Crystal; Space group; System; Theory; Remark; Result
WMo₃Fe₈; P3m1; neutral vacant iron site (Va_Fe) (site 1 of 4), supercell of 36 atoms; PBEsol; doubtful: a reported test of magnetic order or of stability may not show what is said of it; cell spin magnetic moment 17.86 μB
Al₂MnWO₈; Cmmm; magnesium substituting for aluminum (Mg_Al), 1 in every 4 substituted; PBEsol; -; "cell spin magnetic moment 5 μB; largest single-site spin moment (m_max) 2.344 μB"
alpha-cristobalite silicon(IV) oxide; -; beryllium substituting for silicon (Be_Si), 1 in every 8 substituted; r²SCAN; -; "cell spin magnetic moment 2 μB; largest single-site spin moment (m_max) 0.414 μB"
tetragonal strontium titanium trioxide; -; manganese substituting for titanium (Mn_Ti), 1 in every 8 substituted; r²SCAN; -; "cell spin magnetic moment 3 μB; largest single-site spin moment (m_max) 2.579 μB"
Cd₂Zn₃O₅; Imm2; copper substituting for zinc (Cu_Zn) (site 1 of 2), 1 in every 9 substituted; LDA; -; "cell spin magnetic moment 1.042 μB; largest single-site spin moment (m_max) 0.527 μB"
Y3CuO6; P-1; Er substituting for Y (6-fold site), 1 in 9; PBEsol; -; "cell spin magnetic moment 3 μB; largest single-site spin moment (m_max) 2.876 μB"
Mg₃S₂Se; Immm; phosphorus substituting for sulfur (P_S), 1 in every 18 substituted; HSE06; -; "cell spin magnetic moment 1 μB; largest single-site spin moment (m_max) 0.452 μB"
Hf₅ZrN₄O₆; Cm; fluorine substituting for oxygen (F_O) (site 2 of 6), 8.33% F-doped; WC; doubtful; "cell spin magnetic moment 0.118 μB; largest single-site spin moment (m_max) 0.033 μB"
AgCrTiS₄; P2; vanadium substituting for titanium (site 2 of 2), 1 in every 4 substituted; r²SCAN+rVV10; -; "cell spin magnetic moment 13 μB; largest single-site spin moment (m_max) 2.819 μB"
zinc-blende mercury(II) selenide; -; titanium substituting for mercury (Ti_Hg), 1 in every 16 substituted; LDA; doubtful: the moment doesn't fit the electron count, so bands are partly filled on this k-mesh; "cell spin magnetic moment 1.037 μB; largest single-site spin moment (m_max) 0.605 μB"
sillimanite (Al₂SiO₅); -; manganese substituting for aluminum (Mn_Al) (6-fold site), 1 in every 8 substituted; PBEsol; -; "cell spin magnetic moment 4 μB; largest single-site spin moment (m_max) 3.330 μB"
indium orthoniobate (InNbO₄); P2/c; chromium substituting for indium (Cr_In), 1 in every 4 substituted; vdW-DF2; -; "cell spin magnetic moment 3 μB; largest single-site spin moment (m_max) 2.737 μB"